Simulation summary

The (11-20) facet of AgAuCuSn in P3m1 (film 6.3 angstroms in thickness) was studied in rev-vdW-DF2 (remark: doubtful: it includes the strain energy of another functional's geometry), where its surface energy γ equals 0.83 J m⁻².